DFT results

Compound  Space group  Case  Method  Result
wurtzite beryllium telluride (10-10) surface  -  against: CdTe  r2SCAN+rVV10  semilocal ionisation energy 5.34 eV; semilocal electron affinity 2.82 eV
TaMoS4  Pbcm  -  r²SCAN  magnetic moment 0.0 μB per atom